With DFT (r2SCAN), we obtain for HfO2 [P42/nmc] (remark: doubtful: it includes the strain energy of another functional's geometry) an energy per atom referenced to the Pca21 structure of 26.67 meV per atom.